First-principles data

| Compound | Space group | System | Method | Remark | Result |
|---|---|---|---|---|---|
| CuAu-I ordered InGaAs2 | P-4m2 | Sb on As's site next to a vacancy of As, an ordered alloy, in the lowest form on its migration path | DFT (r2SCAN) | a rival form or path lies close; not checked against measurements | charge-state +1 relaxation volume, Fermi level pinned to the valence band edge 3.3 Å^3; relaxation volume in charge state +1 with the Fermi level at the conduction band minimum 18.7 Å^3 |
| diamond-cubic germanium | No. 227 | Mg interstitial defect (Mgᵢ), at the energy minimum of the migration path | DFT (r2SCAN) | this method missed its lab check | charge-state +2 relaxation volume, Fermi level pinned to the valence band edge 19.9 Å^3; relaxation volume in charge state +2 with the Fermi level at the conduction band minimum 34.8 Å^3 |
| beta-Ga2O3 | C2/m | Fe on Ga's site, in its lowest form at each charge | DFT (r2SCAN) | not checked against measurements | charge-state -1 relaxation volume, Fermi level pinned to the valence band edge 5.3 Å^3; relaxation volume in charge state -1 with the Fermi level at the conduction band minimum -1.9 Å^3 |
| rutile SnO2 | P42/mnm | Zn on Sn's site, in its lowest form at each charge | DFT (r2SCAN) | not checked against measurements | charge-state -2 relaxation volume, Fermi level pinned to the valence band edge 2.4 Å^3; relaxation volume in charge state -2 with the Fermi level at the conduction band minimum -14.7 Å^3; gradient of formation energy against tensile biaxial strain, (001) plane, charge -2, p-type limit (EF at VBM) -56 meV/%; first derivative of the defect formation energy with respect to tensile strain, [100] uniaxial stress, q = -2, Fermi level pinned at the top of the valence band -11 meV/% |
| fcc gold | - | Mg substitutional (Mg(Au)) | DFT (r2SCAN) | the same calculation in PBEsol missed its lab check | relaxation volume -0.9 Å^3; dE_f/dε for biaxial strain in the (111) plane, tension positive 5 meV/%; strain derivative of the defect formation energy under uniaxial tension along [100] 1 meV/% |
| diamond cubic elemental silicon | No. 227 | Re interstitial defect (Reᵢ), lowest-energy configuration for each charge state | DFT (r2SCAN) | - | charge-state -1 relaxation volume, Fermi level pinned to the valence band edge -2.0 Å^3; relaxation volume in charge state -1 with the Fermi level at the conduction band minimum 0.9 Å^3; gradient of formation energy against tensile biaxial strain, (001) plane, charge -1, p-type limit (EF at VBM) 15 meV/%; first derivative of the defect formation energy with respect to tensile strain, [110] uniaxial stress, q = -1, Fermi level pinned at the top of the valence band 7 meV/% |
| wurtzite gallium(III) nitride | - | Cu replacing Ga (Cu(Ga)), lowest-energy configuration for each charge state | hybrid DFT (HSE06) | not checked against measurements | charge-state +1 relaxation volume, Fermi level pinned to the valence band edge 0.8 Å^3; relaxation volume in charge state +1 with the Fermi level at the conduction band minimum 6.9 Å^3; gradient of formation energy against tensile biaxial strain, (001) plane, charge +1, p-type limit (EF at VBM) -36 meV/%; first derivative of the defect formation energy with respect to tensile strain, [100] uniaxial stress, q = +1, Fermi level pinned at the top of the valence band -12 meV/% |
| 4H-carborundum | - | complex formed by O replacing C and N replacing C (O(C)–N(C)), lowest-energy configuration for each charge state | hybrid DFT (HSE06) | not checked against measurements | charge-state -1 relaxation volume, Fermi level pinned to the valence band edge 4.7 Å^3; relaxation volume in charge state -1 with the Fermi level at the conduction band minimum 4.4 Å^3; gradient of formation energy against tensile biaxial strain, (001) plane, charge -1, p-type limit (EF at VBM) -239 meV/%; minimum ∂E_form/∂ε over orientations, uniaxial tension along [100] with lateral relaxation, charge state -1, Fermi level at Ev -152 meV/%; max ∂E_form/∂ε for [100] uniaxial stress, tension positive, maximum taken over orientations, charge state q = -1, εF = VBM -50 meV/% |
| wurtzite AlN | P63mc | Fe on Al's site, in its lowest form at each charge | DD-r2SCAN | not checked against measurements | charge-state +1 relaxation volume, Fermi level pinned to the valence band edge 1.7 Å^3; relaxation volume in charge state +1 with the Fermi level at the conduction band minimum 8.8 Å^3; gradient of formation energy against tensile biaxial strain, (001) plane, charge +1, p-type limit (EF at VBM) -10 meV/%; first derivative of the defect formation energy with respect to tensile strain, [100] uniaxial stress, q = +1, Fermi level pinned at the top of the valence band -4 meV/% |
| osmium monosilicide (OsSi) | No. 221 | C interstitial defect (Cᵢ) | DFT (r2SCAN) | - | defect relaxation volume (216-site supercell) 10.2 Å^3; d_min(defect–Si) 1.81 Å; Bader charge on the C point-defect atom -2.07 e |
| sapphire (aluminium oxide) | - | complex formed by a missing O atom and a missing O atom (v(O)–v(O)), lowest-energy configuration for each charge state | DD-r2SCAN | not checked against measurements | relaxation volume ΔV_rel of the 0 charge state -2.0 Å^3; slope of the defect formation energy versus biaxial strain in the (001) plane (tensile positive) for charge state 0 66 meV/%; strain derivative of the defect formation energy for uniaxial stress along [100] (tensile strain positive), charge state 0, minimum over defect orientations -2 meV/%; strain derivative of the defect formation energy for uniaxial stress along [100] (tensile strain positive), charge state 0, maximum over defect orientations 44 meV/% |
| hafnium dioxide (HfO₂) | No. 29 | Ti interstitial defect (Tiᵢ), at the energy minimum of the migration path | hybrid DFT (HSE06) | depends on the cell's size; not checked against measurements | charge-state +2 relaxation volume, Fermi level pinned to the valence band edge 18.3 Å^3; relaxation volume in charge state +2 with the Fermi level at the conduction band minimum 21.1 Å^3 |
| cubic diamond (carbon) | - | Na interstitial defect (Naᵢ), at the energy minimum of the migration path | hybrid DFT (HSE06) | the same calculation in r2SCAN missed its lab check | charge-state +1 relaxation volume, Fermi level pinned to the valence band edge 13.5 Å^3; relaxation volume in charge state +1 with the Fermi level at the conduction band minimum 14.4 Å^3 |
| hcp ruthenium metal | - | C interstitial defect (Cᵢ), at the energy minimum of the migration path | DFT (PBEsol) | a rival form or path lies close; this method missed its lab check | relaxation volume 7.7 Å^3 |
| wurtzite ZnO | P63mc | interstitial N, in its lowest form at each charge | hybrid DFT (HSE06) | not checked against measurements | relaxation volume ΔV_rel of the 0 charge state 12.1 Å^3; slope of the defect formation energy versus biaxial strain in the (001) plane (tensile positive) for charge state 0 -130 meV/%; strain derivative of the defect formation energy for uniaxial stress along [100] (tensile strain positive), charge state 0, minimum over defect orientations -48 meV/%; strain derivative of the defect formation energy for uniaxial stress along [100] (tensile strain positive), charge state 0, maximum over defect orientations -14 meV/% |
| indium gallium zinc oxide (InGaZnO₄) | No. 10 | Mn replacing Ga (Mn(Ga)), no cation disorder, lowest-energy defect geometry at each charge | DD-r2SCAN | not checked against measurements | relaxation volume ΔV_rel of the 0 charge state 0.7 Å^3 |
| bixbyite indium sesquioxide | - | complex formed by a missing O atom and S replacing O (v(O)–S(O)), at the energy minimum of the migration path | hybrid DFT (HSE06) | a rival form or path lies close; not checked against measurements | charge-state +2 relaxation volume, Fermi level pinned to the valence band edge 11.3 Å^3; relaxation volume in charge state +2 with the Fermi level at the conduction band minimum 23.2 Å^3 |
| monoclinic zirconium oxide | No. 14 | complex formed by a missing O atom and C replacing O (v(O)–C(O)), lowest-energy configuration for each charge state | DD-r2SCAN | not checked against measurements | relaxation volume ΔV_rel of the 0 charge state 6.2 Å^3; slope of the defect formation energy versus biaxial strain in the (001) plane (tensile positive) for charge state 0 -42 meV/%; dE_f/dε (uniaxial stress ∥ [100], tensile ε > 0, q = 0) -47 meV/% |
| β-trisilicon tetranitride | No. 176 | complex formed by O replacing N and C replacing N (O(N)–C(N)), lowest-energy configuration for each charge state | DD-r2SCAN | not checked against measurements | relaxation volume ΔV_rel of the 0 charge state 2.0 Å^3; slope of the defect formation energy versus biaxial strain in the (001) plane (tensile positive) for charge state 0 -21 meV/%; strain derivative of the defect formation energy for uniaxial stress along [100] (tensile strain positive), charge state 0, minimum over defect orientations -45 meV/%; strain derivative of the defect formation energy for uniaxial stress along [100] (tensile strain positive), charge state 0, maximum over defect orientations 53 meV/% |
| wurtzite BeO | P63mc | interstitial H next to interstitial H, in its lowest form at each charge | hybrid DFT (HSE06) | the pair may not be bound; not checked against measurements | charge-state -2 relaxation volume, Fermi level pinned to the valence band edge 13.7 Å^3; relaxation volume in charge state -2 with the Fermi level at the conduction band minimum -2.4 Å^3; gradient of formation energy against tensile biaxial strain, (001) plane, charge -2, p-type limit (EF at VBM) -397 meV/%; first derivative of the defect formation energy with respect to tensile strain, [100] uniaxial stress, q = -2, Fermi level pinned at the top of the valence band -149 meV/% |
| niobium metal (Nb) | No. 229 | C at a vacancy trap site, C adjacent to 6 Nb | DFT (r2SCAN) | rough, from a coarse k-mesh | relaxation volume -0.8 Å^3 |
| sinoite (disilicon dinitride oxide) | - | complex formed by a missing Si atom and O on the N site (v(Si)–O(N)), lowest-energy configuration for each charge state | DFT (r2SCAN) | not checked against measurements | relaxation volume ΔV_rel of the 0 charge state -11.5 Å^3 |
| Al | Fm-3m | Pb on Al's site at the coherent twin boundary on (111) | r2SCAN (VASP) | - | relaxation volume Ω_rel in the bulk-like region distant from the fault 16.6 Å^3 |
| Ti2AlC | P63/mmc | O trapped at a vacancy of Ti, O next to 3 Ti, one Al atom moved from its own site to a site of Ti | DFT (r2SCAN) | rough, from a coarse k-mesh | relaxation volume -2.3 Å^3 |